Calculated properties

tetragonal TiNi₃P in P4/nmm by r2SCAN+rVV10 => ΔEf -0.65 eV per atom
monoclinic Li₄FeSbO₆ in C2 by r2SCAN meta-GGA => mean atomic volume 9.3 A^3/atom
cubic ZrCu₄In in F4̄3m by r2SCAN meta-GGA => density 8.75 g cm⁻³, decomposition energy ΔEd (compound minus competing phases) 27 meV atom⁻¹, cohesive energy per atom 4.10 eV per atom, DOS(EF) 0.53 per eV per atom
Sr2BiScO6 in P21/c by r2SCAN meta-GGA => mean atomic volume 13.8 A^3/atom
rhombohedral La₅Al₈ in R3m by r2SCAN meta-GGA => ΔEf -0.40 eV per atom
tetragonal KMgAlH₆ in I4/mmm by DFT (PBEsol) => theoretical Eg (direct) 1.50 eV
orthorhombic NpCoB₄ in Cmmm by r2SCAN meta-GGA => ΔEf -0.53 eV per atom
A15 Mo₃Ga by r2SCAN meta-GGA => magnetization M 0.00 Bohr magnetons per atom
LiAgPbO3 in C2/m by HSE06 hybrid DFT => theoretical Eg (direct) 1.20 eV
LaRhS3 in Pnma by DFT (PBE) => ΔEf -1.34 eV per atom
orthorhombic BaLuNbO₅ in Amm2 by HSE06 hybrid DFT => magnetization M 0.00 Bohr magnetons per atom
monoclinic Na₅Cu₂Ni₃O₁₀ in C2/m by r2SCAN+U (remark: the magnetic order is undecided) => max. atomic moment 1.01 μB, magnetization 0.06 T, energy of the lowest non-ferromagnetic order relative to the ferromagnetic state -1 meV per magnetic atom
Rb2HgBr4 in P21/m by r2SCAN+rVV10 => mean atomic volume 36.4 A^3/atom
rhombohedral holmium hydroxide (Ho(OH)₃) in R3 by r2SCAN+rVV10 => ΔEf -2.04 eV per atom
CsRbO in Pnma by r2SCAN+rVV10 => theoretical bandgap 2.67 eV
monoclinic CaCo₂O₄ in P2₁/m by r2SCAN+rVV10 => shear modulus G 78 GPa, Young modulus 203 GPa
LiLuO2 in R-3m by HSE06 hybrid DFT => theoretical Eg (direct) 6.38 eV
tetragonal lithium phosphate (Li₃PO₄) in I4̄2m by r2SCAN meta-GGA => ΔEf -2.57 eV per atom [experiment: Li3PO4 (phase not stated): formation enthalpy = -2095.8 kJ/mol (298.15 K)]
monoclinic CrVF₅ in C2/c by r2SCAN+U+rVV10 => magnetization M 0.00 Bohr magnetons per atom [experiment: saturation moment per atom = 0.123 μB]
monoclinic Na₃AgAu₂Bi₂ in C2/m by HSE06 hybrid DFT => theoretical bandgap 0.00 eV
CsKTe in Pbca by r2SCAN meta-GGA => mean atomic volume 45.3 A^3/atom
FeAu3Cl6 in P312 by r2SCAN+U+rVV10 => magnetization M 0.00 Bohr magnetons per atom
orthorhombic BaMo₂O₄ in Cmcm by r2SCAN+U => mean atomic volume 13.5 A^3/atom
orthorhombic UNiGe in Pnma by r2SCAN meta-GGA => mean atomic volume 17.9 A^3/atom
monoclinic Cr₅TeI₈ in C2/m by r2SCAN meta-GGA => magnetization M 0.00 Bohr magnetons per atom
orthorhombic Cu₅As₂ in Ibam by r2SCAN meta-GGA => ΔEf 0.05 eV per atom
cubic InPO₃ in P4̄3m by DFT (PBE) => magnetization M 0.00 Bohr magnetons per atom
tetragonal AgSrTeF in P4/nmm by r2SCAN+rVV10 => magnetization M 0.00 Bohr magnetons per atom
K3AsS4 in I-43m by a fit to the RPA's screening (on r2SCAN's bands) => range-separation parameter μ 1.21 Å⁻¹
triclinic Na₂SnGe in P1 by r2SCAN meta-GGA => ΔEf -0.16 eV per atom
tetragonal Fe₂BeAl in I4/mmm by r2SCAN meta-GGA => ΔEf -0.16 eV per atom
trigonal Rb₂Mo₃Se₇ in P321 by r2SCAN meta-GGA => theoretical Eg (direct) 0.30 eV